DFT results

Nitrogen-site bromine in zinc-blende gallium nitride (1 in 16) was studied in DFT (r2SCAN), where its lattice constant a equals 4.594 Å, its mean distance from the doped site to its 4 nearest neighbours equals 2.555 Å and its change in volume per atom equals 6.534 %.

Within r²SCAN+D3(BJ), Hg substituting for Cd in Cd2SnBr6 [C2/m] (1 in 8) is found to have a lattice constant a of 17.22 Å, a lattice constant b of 4.083 Å, a lattice constant c of 8.027 Å, a mean distance from the doped site to its 6 nearest neighbours of 2.838 Å and a change in volume per atom of 0.171 %.

Within r²SCAN+rVV10, tin monosulfide [Amm2, No. 38] is found to have a lattice constant a of 3.912 Å, a lattice constant b of 9.407 Å and a lattice constant c of 8.351 Å.

Nb2WSi6 [C222, No. 21] was studied in DFT (r2SCAN), where its lattice constant a equals 4.720 Å, its lattice constant b equals 8.247 Å and its lattice constant c equals 6.531 Å.

TaNb2WCo12 [P3m1] was studied in DFT (r2SCAN), where its lattice constant a equals 5.100 Å and its lattice constant c equals 8.197 Å.

Germanium-site boron (site 5 of 5) in germanium carbide [P3m1, No. 156] (1 in 15) was studied in DFT (r2SCAN), where its lattice constant a equals 3.194 Å, its lattice constant c equals 13.09 Å, its mean distance from the doped site to its 4 nearest neighbours equals 1.758 Å and its change in volume per atom equals -3.067 %.

Platinum-site vanadium in PtS2O8 [C2/m, No. 12] (1 in 4) was studied in r²SCAN+D3(BJ), where its lattice constant a equals 9.545 Å, its lattice constant b equals 6.690 Å, its lattice constant c equals 4.552 Å, its mean distance from the doped site to its 6 nearest neighbours equals 1.943 Å and its change in volume per atom equals -0.465 %.

Within DFT (r2SCAN), silicon-site germanium in La4Si2Sb [I-42d, No. 122] (1 in 8) is found to have a lattice constant a of 9.500 Å, a lattice constant c of 9.440 Å, a mean distance from the doped site to its 8 nearest neighbours of 3.272 Å and a change in volume per atom of 0.164 %.

Within DFT (r2SCAN), Cd5Zn3Se2Te6 [R3m] is found to have a lattice constant a of 4.433 Å and a lattice constant c of 87.82 Å.

Magnesium-site cadmium (next to 2 Ag, 9 Mg and 3 Rh) in Mg3RhAg [C2/c, No. 15] (1 in 18) was studied in DFT (r2SCAN), where its lattice constant a equals 4.573 Å, its lattice constant b equals 16.38 Å, its lattice constant c equals 4.588 Å, its mean distance from the doped site to its 14 nearest neighbours equals 3.057 Å and its change in volume per atom equals -0.094 %.

Copper-site palladium (site 4 of 5) in SrMgCu10 [Pmmm, No. 47] (1 in 40) was studied in DFT (r2SCAN), where its lattice constant a equals 4.043 Å, its lattice constant b equals 5.008 Å, its lattice constant c equals 8.694 Å, its mean distance from the doped site to its 11 nearest neighbours equals 2.708 Å and its change in volume per atom equals 0.536 %.

Within r²SCAN+rVV10, manganese-site iron in Ge2MnTe4 [R-3m, No. 166] (1 in 4) is found to have a lattice constant a of 3.979 Å, a lattice constant c of 41.36 Å, a mean distance from the doped site to its 6 nearest neighbours of 2.736 Å and a change in volume per atom of -0.651 %.

Within DFT (PBEsol), Co11Si5 [Pm-3m, No. 221] is found to have a lattice constant a of 5.497 Å, a density of 7.883 g/cm³, a mean distance to the nearest neighbour of 2.352 Å and a mean distance from Si to its 8 nearest neighbours of 2.369 Å.

Within DFT (r2SCAN), PdNi2Sn4 [C2/m] is found to have a lattice constant a of 12.48 Å, a lattice constant b of 4.125 Å, a lattice constant c of 5.264 Å, a density of 8.850 g/cm³, a mean distance to the nearest neighbour of 2.664 Å and a β of the conventional cell of 104.7 °.

As substituting for S (site 6 of 6) in HfTiPtS6 [P3m1] (1 in 24) was studied in r²SCAN+D3(BJ), where its lattice constant a equals 3.530 Å, its lattice constant c equals 16.65 Å, its mean distance from the doped site to its 3 nearest neighbours equals 2.664 Å and its change in volume per atom equals -0.930 %.

Within hybrid DFT (HSE06), yttrium-site hafnium in orthorhombic perovskite yttrium scandate (1 in 8) is found to have a lattice constant a of 5.708 Å, a lattice constant b of 7.862 Å, a lattice constant c of 5.397 Å, a mean distance from the doped site to its 6 nearest neighbours of 2.213 Å and a change in volume per atom of -0.720 %.

Within DFT (r2SCAN), tin-site ruthenium in rock-salt tin telluride (1 in 16) is found to have a lattice constant a of 6.324 Å, a mean distance from the doped site to its 6 nearest neighbours of 2.786 Å and a change in volume per atom of -2.196 %.

Within hybrid DFT (HSE06), vanadium-site magnesium in calcium orthovanadate [C2/m, No. 12] (1 in 8) is found to have a lattice constant a of 10.44 Å, a lattice constant b of 5.462 Å, a lattice constant c of 6.687 Å, a mean distance from the doped site to its 4 nearest neighbours of 1.953 Å and a change in volume per atom of 3.654 %.

Pb substituting for Au in beta-Ti3Au [Pm-3n] (1 in 8) was studied in DFT (r2SCAN), where its lattice constant a equals 5.108 Å, its mean distance from the doped site to its 12 nearest neighbours equals 2.923 Å and its change in volume per atom equals 1.395 %.

Ca3Pt7Al2 [C2/m, No. 12] was studied in DFT (r2SCAN), where its lattice constant a equals 9.570 Å, its lattice constant b equals 5.525 Å and its lattice constant c equals 8.869 Å.

Within DFT (r2SCAN), zirconium-site yttrium (site 1 of 2) in ZrPdAs [P63/mmc, No. 194] (1 in 16) is found to have a lattice constant a of 4.176 Å, a lattice constant c of 14.37 Å, a mean distance from the doped site to its 14 nearest neighbours of 3.175 Å and a change in volume per atom of 0.822 %.

Ruthenium-site gold (site 2 of 2) in six-layer hexagonal barium ruthenate (1 in 6) was studied in DFT (r2SCAN), where its lattice constant a equals 5.723 Å, its lattice constant c equals 14.46 Å, its mean distance from the doped site to its 6 nearest neighbours equals 2.279 Å and its change in volume per atom equals 3.913 %.

Within hybrid DFT (HSE06), dittmarite-type KH2NiPO5 is found to have a lattice constant a of 5.562 Å, a lattice constant b of 8.286 Å, a lattice constant c of 4.735 Å, a density of 3.208 g/cm³, a mean distance to the nearest neighbour of 1.530 Å and a shortest distance between two atoms of 0.974 Å.

Nickel-site rhenium in ZrNi2Si2 [I4/mmm, No. 139] (1 in 10) was studied in DFT (r2SCAN), where its lattice constant a equals 3.774 Å, its lattice constant c equals 9.718 Å, its mean distance from the doped site to its 4 nearest neighbours equals 2.352 Å and its change in volume per atom equals 2.062 %.

Within DFT (r2SCAN), bismuth-site tin in KLi6BiO6 [R-3m, No. 166] (1 in 4) is found to have a lattice constant a of 8.375 Å, a lattice constant c of 7.267 Å, a mean distance from the doped site to its 6 nearest neighbours of 2.101 Å and a change in volume per atom of -0.705 %.

Nitrogen-site phosphorus (next to 2 Al and 2 Sc) in Sc5Al3N8 [P-4, No. 81] (1 in 16) was studied in hybrid DFT (HSE06), where its lattice constant a equals 4.810 Å, its lattice constant c equals 9.180 Å, its mean distance from the doped site to its 4 nearest neighbours equals 2.338 Å and its change in volume per atom equals 3.749 %.

Within DFT (PBEsol), a (101) thin film of WRh3Al2 (about 11 Å thick ({301} on the underlying tetragonal axes)) is found to have a lattice constant a of 2.855 Å, a lattice constant b of 10.36 Å, a mean distance to the nearest neighbour of 2.522 Å and a height between the outermost atoms of 10.09 Å.

Within DFT (PBEsol), europium-site strontium in EuNiSi2 [Cmcm, No. 63] (1 in 8) (remark: not the ground state) is found to have a lattice constant a of 4.098 Å, a lattice constant b of 16.36 Å, a lattice constant c of 3.997 Å, a mean distance from the doped site to its 15 nearest neighbours of 3.154 Å and a change in volume per atom of 0.824 %.

Selenium-site boron (site 3 of 3) in hafnium triselenide [P21/m, No. 11] (1 in 24) was studied in r²SCAN+D3(BJ), where its lattice constant a equals 5.313 Å, its lattice constant b equals 3.705 Å, its lattice constant c equals 9.364 Å, its mean distance from the doped site to its 4 nearest neighbours equals 2.288 Å and its change in volume per atom equals -3.149 %.

Within DFT (r2SCAN), molybdenum-site rhenium in MoAl5 [C2/c, No. 15] (1 in 6) is found to have a lattice constant a of 8.468 Å, a lattice constant b of 4.889 Å, a lattice constant c of 9.180 Å, a mean distance from the doped site to its 12 nearest neighbours of 2.759 Å and a change in volume per atom of -0.557 %.

Within DFT (r2SCAN), S substituting for Br (next to 2 Ca and 1 Mn) in a sheet of Ca2MnBr6 (1 in 18) is found to have a lattice constant a of 4.099 Å, a lattice constant b of 21.29 Å, a height between the outermost atoms of 3.272 Å, a mean distance from the doped site to its 3 nearest neighbours of 2.578 Å and a change in area per atom of -1.002 %.

Within DFT (r2SCAN), platinum-site nickel in L12-ordered Fe3Pt (1 in 8) is found to have a lattice constant a of 3.728 Å, a mean distance from the doped site to its 12 nearest neighbours of 2.581 Å and a change in volume per atom of -1.252 %.